[DFT-PBEsol] cubic Cs2MnF6 (Fm-3m), lattice fixed to that of Rb2MnF6: mean nearest-neighbour distance = 2.077 Å, average of the 12 shortest interatomic distances from the Cs site = 3.004 Å
[DFT-r2SCAN] wurtzite InP (P63mc), +2% uniaxial strain along [0001]: softest optical mode frequency at q = 0 (negative if unstable) = 55.81 1/cm
[DFT-PBEsol] rhombohedral ZnSe (R3m), lattice fixed to that of ZnS: harmonic mean of the directional hole effective masses = 0.273 m0; vs experiment: unstrained ZnSe (phase not stated): hole mass 0.6 m_e (300 K, zincblende and wurtzite not distinguished)
[DFT-PBEsol] orthorhombic AgCuN (Cmce): enthalpy of formation = 0.63 eV atom⁻¹
[DFT-r2SCAN] cubic perovskite CsCdF3 (Pm-3m), +2% biaxial strain parallel to (001), zero out-of-plane strain: strain-induced change in total energy = 5.449 meV atom⁻¹, avg. in-plane stress (+ = tension) = 2.818 GPa
[DFT-PBE] TaS2, 2D sheet, in-plane strain: -0.75%, biaxial (remark: without LO-TO splitting): highest Γ-point phonon frequency = 388 1/cm
[DFT-r2SCAN] hexagonal SrPtSb (P-6m2), lattice fixed to that of BaPtSb (remark: without LO-TO splitting): highest Γ-point phonon frequency = 170 1/cm
[PBEsol+SOC] GeTiCSn (P3m1), on the lattice of GeSiCSn: computed E_g = 0.00 eV